Formula	Symmetry	Case	Method	Remark	Mean electron effective mass [m_e]	expt.
HfZrSiO$_{6}$	I4mm	constrained to the HfZrTiO$_{6}$ lattice	MS-B86bl	-	0.26	-
CsLi2Br3	P-4m2	-	DFT-PBEsol	-	0.35	-
K$_{2}$O	P4$_{2}$/mnm	-	DFT-r2SCAN	-	0.42	-
α-B	-	ε_[11$\bar{2}$0] = +0.8%, uniaxial	TASK	-	0.54	unstrained B (β-rhombohedral, R-3m): electron mass = 4.5 m_e
Mg$_{3}$TeSe$_{2}$	Immm	+2% equibiaxial strain in (010)	DFT-PBEsol	-	0.26	-
BaBiSbO$_{6}$	P312	-	DFT-HSE06	-	0.48	-
BaCaScNbO$_{6}$	R3	-	DFT-HSE06	doubtful	1.80	-
CCl$_{3}$F$_{3}$Si	C2/m	-	r²SCAN+D3(BJ)	-	2.11	-
NaVBr$_{6}$	F$\bar{4}$3m	-	TASK	doubtful	1.78	-
Sn$_{4}$GeS$_{4}$Se$_{6}$	P3m1	-	HSE06+D3	-	0.52	-
ordered Mg$_{0.5}$Cd$_{0.5}$S	P3m1	constrained to the MgZnS$_{2}$ lattice	DFT-PBEsol	-	0.21	-
C$_{5}$FeSe$_{5}$	C2/c	-	rVV10	-	2.81	-
LiLuCl$_{4}$	I4$_{1}$/a	-	DFT (LDA)	-	1.60	-
PN$_{2}$F$_{5}$	P1	-	r²SCAN+D3(BJ)	doubtful	2.89	-
LuHI$_{2}$	P6$_{3}$/mmc	-	r²SCAN+D3(BJ)	-	0.63	-
rhombohedral perovskite LaAlO$_{3}$	-	-	DFT-r2SCAN	-	0.71	-
LaSc3O6	Imm2	+1% biaxial strain in the (010) plane	DFT-r2SCAN	-	2.10	-
ordered Al$_{0.75}$Ga$_{0.25}$O	C2	-2% equibiaxial strain in (001)	DFT (LDA)	doubtful	0.90	-
RbAu$_{2}$PSe$_{4}$	I222	+2.25% (001) biaxial strain, out-of-plane dimension fixed	DFT-PBEsol	-	0.83	-
MgHg$_{2}$ZnS$_{4}$	R3m	-	DFT-PBEsol	-	0.08	-
YSc$_{3}$In$_{2}$N$_{6}$	Amm2	-3.6% (001) biaxial strain, out-of-plane dimension fixed	DFT-r2SCAN	doubtful	0.38	-
RbMg$_{3}$CdP$_{3}$	Pmm2	-	mBEEF	-	0.42	-
C$_{3}$H$_{6}$S	P2$_{1}$/c	-	rVV10	doubtful	4.95	-
MgHg2Zn3Te6	Pmm2	at 2 GPa	HLE17	-	0.11	-
Au$_{2}$ScAsSe$_{4}$	I$\bar{4}$	-	DFT-r2SCAN	-	0.41	-
CsAgC$_{2}$	P4$_{2}$/mmc	-	mBJ	-	0.53	-
Sr$_{4}$ZnCdSi$_{4}$O$_{2}$S$_{12}$	P$\bar{4}$	ε_[100] = +2%, uniaxial	DFT-r2SCAN	-	0.39	-
Cs$_{2}$KRbMg$_{2}$Cd$_{2}$Sb$_{4}$	Fmm2	under uniaxial strain of +2.4% in the [100] direction, other dimensions fixed	LAK	-	0.18	-
γ-MgH$_{2}$	-	-	DFT-HSE06	-	0.51	-
Mg$_{7}$Se$_{5}$Te$_{2}$	R3m	ε_[11$\bar{2}$0] = +2%, uniaxial	DFT-r2SCAN	-	0.22	-
In$_{2}$GaSe$_{2}$S	P3m1	pressure: 1 GPa	HSE06+D3	-	0.15	-
TaIrCuIn	F-43m	-	DFT-r2SCAN	-	1.15	-